Simulation summary

Formula	System	Method	Remark	Hf 4f7/2 BE (vs. E_vac of the adsorbate-free surface, one-point calibration to experiment) [eV]
fluorinated (-111) surface of monoclinic HfO2 with 18.3 F atoms per nm²	surface Hf atom (bonded to 3 O and 5 F; 2.1 Å below the adsorbate-free surface's top heavy atom) beside intact adsorbed HfCl4, at a coverage of 0.76/nm²	PBEsol ΔSCF on r2SCAN+rVV10 geometries	its lab check passed, but had no case like this; the surface is metastable, as it has a lower form; partly dissociated, with a bond stretched by over 18%; its calibration, in a metal, may not carry over; a bond of the surface opens; less sure for a transition metal in a compound	24.35